We ran DFT-r2SCAN on LiBe4AlN4 (P-3m1) and found that its average volume per atom is 7.3 Å³/atom.

When Ba₄Ge₄H (Pmmn) is calculated with r2SCAN+rVV10, the average volume per atom is 29.3 Å³/atom.

We ran DFT-r2SCAN on Zr₂CoNi₅ (Amm2) and found that its average volume per atom is 12.9 Å³/atom.

We ran DFT-r2SCAN on wurtzite-derived Zn₂PN₃ and found that its average volume per atom is 10.4 Å³/atom.